[DFT-r2SCAN] SnCuAg (F-43m, #216), (110) surface, 6.4 Å film: γ_surf = 0.88 J/m²
[DFT-PBEsol] La2Cu2GeSn (P-6m2, #187), (11-20) surface, 8.8 Å film: γ_surf = 1.29 J/m²
[DFT-PBEsol] Li2Rb3I5 (Immm, #71), (010) surface, 12.2 Å film: γ_surf = 0.11 J/m²
[r2SCAN+rVV10] Mg2B (C2/m, #12), (010) surface, 9.4 Å film (remark: doubtful: it includes the strain energy of another functional's geometry): γ_surf = 1.37 J/m²
[DFT-HSE06] PdPtLa2Mg4 (Amm2, #38), (010) surface, 8.5 Å film (remark: doubtful: it includes the strain energy of another functional's geometry): γ_surf = 1.00 J/m²
[DFT-PBEsol] Al2GaPSb2 (Cm, #8), (010) surface, 4.2 Å film: γ_surf = 0.56 J/m²
[DFT-r2SCAN] In3NiRh2Mg3 (P-62m, #189), (10-10) surface, 13.1 Å film: γ_surf = 1.33 J/m²
[r2SCAN+SOC] TaNb2Al (P4/mmm), (110) surface, 9.5 Å film: γ_surf = 2.28 J/m²
[DFT-r2SCAN] CsZnInCl6 (P312), (11-20) surface, 6.5 Å film: γ_surf = 0.09 J/m²
[DFT-PBEsol] Nb3CN2 (P-62m, #189), (10-10) surface, 8.9 Å film: γ_surf = 2.96 J/m²
[DFT-PBEsol] In8Zn (I4/mmm, #139), (101) surface, 8.2 Å film: γ_surf = 0.45 J/m²
[DFT-r2SCAN] PdCoSb2 (P-3m1, #164), (10-10) surface, 10.3 Å film: γ_surf = 0.89 J/m²
[DFT-PBEsol] Zr2Ni4ZnAl (P-3m1), (10-10) surface, 3.5 Å film: γ_surf = 2.59 J/m²
[DFT (LDA)] InTi3 (I4/mmm, #139), (100) surface, 8.0 Å film (remark: doubtful: it includes the strain energy of another functional's geometry): γ_surf = 1.99 J/m²
[rev-vdW-DF2] Sc3Ru2IrAl3 (P-62m), (10-10) surface, 17.6 Å film (remark: doubtful: it includes the strain energy of another functional's geometry): γ_surf = 1.78 J/m²
[BEEF-vdW] marcasite-type CoSe2, (010) surface, 8.6 Å film: γ_surf = 0.49 J/m²
[r2SCAN+SOC] CuSr2 (Pnma, #62), (010) surface, 4.3 Å film (remark: doubtful: it includes the strain energy of another functional's geometry): γ_surf = 0.54 J/m²
[DFT-r2SCAN] Zr6B2CS3 (C2/m, #12), (100) surface, 22.5 Å film: γ_surf = 1.29 J/m²
[DFT (LDA)] Bi2LaSb2 (Cmcm, #63), (010) surface, 13.7 Å film (remark: doubtful: it includes the strain energy of another functional's geometry): γ_surf = 0.38 J/m²
[DFT-r2SCAN] RuCoYGe2 (I-4m2, #119), (100) surface, 6.1 Å film (remark: doubtful: it includes the strain energy of another functional's geometry): γ_surf = 2.03 J/m²
[DFT-PBEsol] TaCo6Al5 (Cmmm), (010) surface, 18.3 Å film: γ_surf = 2.05 J/m²
[BLYP] InPu (P4/mmm, #123), (101) surface, 10.5 Å film (remark: doubtful: it includes the strain energy of another functional's geometry): γ_surf = 0.39 J/m²
[SevenNet-l3i5 (machine-learned potential)] HgP2 (Pna21), (100) surface, 9.8 Å film: γ_surf = 0.17 J/m²
[HSEsol] NiSrSi (P213, #198), (001) surface, 9.4 Å film (remark: doubtful: it includes the strain energy of another functional's geometry): γ_surf = 1.26 J/m²